CH3C(C)CH3(ads) → CH3C(C)CH2(ads) + H(ads) on the Ru(10-11) surface by RPBE//rev-vdW-DF2 => activation barrier relative to the adsorbed reactant 0.43 eV
the reaction CCCHCO* → CHCO* + C2* on Mo(110) by rev-vdW-DF2 (remark: this method missed its lab check) => activation barrier relative to the adsorbed reactant 0.77 eV